* BaMgIn3 in I-4m2, -1% equibiaxial strain in (001): r²SCAN+D3(BJ)-ATM+SOC density of states within about 0.2 eV of the Fermi level 0.288 states/eV per atom, energy relative to the unstrained cell 1.448 meV/atom, mean in-plane stress, positive in tension -0.842 GPa
* BaPdCdGa in R3m, -2% strain applied along the [0001] axis: PBEsol density of states within about 0.2 eV of the Fermi level 0.608 states/eV per atom, mean Fermi velocity 4.680 10⁵ m/s, energy relative to the unstrained cell 1.445 meV/atom, uniaxial stress, positive in tension -0.861 GPa
* LaAuZn2Ga in I4mm: r2SCAN density of states within about 0.2 eV of the Fermi level 0.447 states/eV per atom, Drude plasma energy (mean over directions) 5.168 eV, Drude plasma energy (in the basal plane) 5.141 eV, Drude plasma energy (along c) 5.219 eV, resistivity times mean free path, ρλ (mean over directions) 12.93 10⁻¹⁶ Ω m², resistivity times mean free path, ρλ (in the basal plane) 12.24 10⁻¹⁶ Ω m²
* GeSiCSn in P3m1, at 5 GPa: LDA density of states within about 0.2 eV of the Fermi level 0.052 states/eV per atom
* Al2Ni3In in R-3m: HSE06 density of states within about 0.2 eV of the Fermi level 0.219 states/eV per atom
* ScW2Si2 in P4/mbm: r2SCAN density of states within about 0.2 eV of the Fermi level 0.546 states/eV per atom
* WMoRu in P4/nmm: HSE12s density of states within about 0.2 eV of the Fermi level 0.454 states/eV per atom
* Li6Ag2B in Fm-3m: optB86b-vdW density of states within about 0.2 eV of the Fermi level 0.416 states/eV per atom
* Ta3WCo2 in Fmm2, +0.75% biaxial strain in the (001) plane: r2SCAN density of states within about 0.2 eV of the Fermi level 0.802 states/eV per atom, energy relative to the unstrained cell 1.675 meV/atom, mean in-plane stress, positive in tension 2.525 GPa
* ZrTaZn4 in F-43m: HSE06 density of states within about 0.2 eV of the Fermi level 0.671 states/eV per atom
* ScSi2 in Cmcm: MS-PBEl density of states within about 0.2 eV of the Fermi level 0.363 states/eV per atom
* AuInSb2 in P4mm: HSE06 density of states within about 0.2 eV of the Fermi level 0.345 states/eV per atom
* Hf2VPt in Fm-3m: rMS-RPBEl density of states within about 0.2 eV of the Fermi level 0.941 states/eV per atom, mean Fermi velocity 2.976 10⁵ m/s, spin polarisation near the Fermi level -40.24 %, largest spin moment on one atom 1.466 μB
* LaSc2Ga3 in P4/mmm, -1.6% equibiaxial strain in (001): PBEsol density of states within about 0.2 eV of the Fermi level 0.504 states/eV per atom, energy relative to the unstrained cell 3.216 meV/atom, mean in-plane stress, positive in tension -1.549 GPa
* ZrTiSi in I4/mmm, +2.4% equibiaxial strain in (001): r2SCAN density of states within about 0.2 eV of the Fermi level 1.026 states/eV per atom, energy relative to the unstrained cell 16.30 meV/atom, mean in-plane stress, positive in tension 5.789 GPa
* alpha-Ta2C in P-3m1, +0.8% biaxial strain in the (11-20) plane: HSE06 density of states within about 0.2 eV of the Fermi level 0.206 states/eV per atom, energy relative to the unstrained cell 2.693 meV/atom, mean in-plane stress, positive in tension 4.111 GPa